{"compound": "Pd8AuSn2", "space_group": "C2/m", "method": "PET-OMAD-S (machine-learned potential)", "volume [A^3/atom]": 15.7}
{"compound": "Mg5Ag6Pb", "space_group": "C2/m", "method": "HSE06", "volume [A^3/atom]": 19.2}
{"compound": "BaPtZn", "space_group": "P-6m2", "method": "r²SCAN", "volume [A^3/atom]": 26.1}
{"compound": "CaCuO2", "space_group": "Cmcm", "method": "PBEsol", "volume [A^3/atom]": 12.3}
{"compound": "TiBi", "space_group": "P2_13", "method": "r²SCAN", "volume [A^3/atom]": 21.5}
{"compound": "Co5Cu2", "space_group": "R-3m", "method": "r²SCAN", "volume [A^3/atom]": 11.0}
{"compound": "Pd3InSn2", "space_group": "Cmcm", "method": "PET-OMAD-S (machine-learned potential)", "volume [A^3/atom]": 19.8}
{"compound": "ordered GaSe0.75S0.25", "space_group": "Pmc2_1", "method": "PET-OMat-S+D3(BJ) (machine-learned potential)", "volume [A^3/atom]": 23.8}
{"compound": "BaSrPt2Pb6", "space_group": "Amm2", "method": "HSE06", "volume [A^3/atom]": 29.5}
{"compound": "HfZr3O", "space_group": "Pm-3m", "method": "PBEsol", "volume [A^3/atom]": 18.0}
{"compound": "Nb4NiAs", "space_group": "P4/mcc", "method": "PBEsol", "volume [A^3/atom]": 15.9}
{"compound": "ordered Ba0.25Ca0.75Se", "space_group": "P4/mmm", "method": "MACE-MPA-0 (machine-learned potential)", "volume [A^3/atom]": 29.8}
{"compound": "Y3C", "space_group": "Immm", "method": "r2SCAN+SOC", "volume [A^3/atom]": 25.9}
{"compound": "Cs2Rh2SeS3", "space_group": "Cm", "method": "r²SCAN", "volume [A^3/atom]": 23.2}
{"compound": "SnTiNb2S8", "space_group": "Cm", "method": "r2SCAN+D3(BJ)", "volume [A^3/atom]": 20.2}
{"compound": "InAlS3", "space_group": "Cmc2_1", "method": "PBEsol+D3(BJ)", "volume [A^3/atom]": 21.3}
{"compound": "BaZnSeS", "space_group": "P2/m", "method": "optB88-vdW", "volume [A^3/atom]": 33.1}
{"compound": "Cs2YbBrCl3", "space_group": "Immm", "method": "PBEsol", "volume [A^3/atom]": 35.6}
{"compound": "YGaSc4Al4N10", "space_group": "C2", "method": "PET-MAD-S 1.6+D3(BJ) (machine-learned potential)", "volume [A^3/atom]": 10.1}
{"compound": "La3NOS2", "space_group": "C2/m", "method": "HSE06", "volume [A^3/atom]": 23.0}
{"compound": "Ag3Te2", "space_group": "P-42_1m", "method": "r²SCAN", "volume [A^3/atom]": 26.3}
{"compound": "Co3Ni", "space_group": "Pmmn", "method": "MEAM (force field)", "volume [A^3/atom]": 11.1}
{"compound": "Ti4Nb2Mo", "space_group": "P-1", "method": "PET-OMAD-S (machine-learned potential)", "volume [A^3/atom]": 16.5}
{"compound": "GaO", "space_group": "Immm", "method": "HSE06", "volume [A^3/atom]": 13.5}
{"compound": "Tl2ZnF4", "space_group": "I4/mmm", "method": "r2SCAN+SOC", "volume [A^3/atom]": 16.7}
{"compound": "Cu2B2S2TeSe", "space_group": "C2", "method": "HSE06", "volume [A^3/atom]": 16.6}
{"compound": "Ba2CN2BrI", "space_group": "P1", "method": "PBEsol", "remark": "doubtful: it relaxed to a cell whose proportions differ from the given one's by over 8%", "volume [A^3/atom]": 27.8}
{"compound": "SnGe7Se8", "space_group": "Cm", "method": "rev-vdW-DF2", "volume [A^3/atom]": 24.1}
{"compound": "Ir2Rh2Zn2AlIn", "space_group": "P-42m", "method": "HSE06", "volume [A^3/atom]": 14.2}
{"compound": "Zn3TlInSe6", "space_group": "R3", "method": "r²SCAN", "volume [A^3/atom]": 25.9}
{"compound": "Ni2CuAl4", "space_group": "Cm", "method": "EAM (force field)", "remark": "doubtful: it relaxed to a cell whose proportions differ from the given one's by over 8%", "volume [A^3/atom]": 14.4}
{"compound": "Ag8Cu", "space_group": "P-1", "method": "EAM (force field)", "volume [A^3/atom]": 16.6}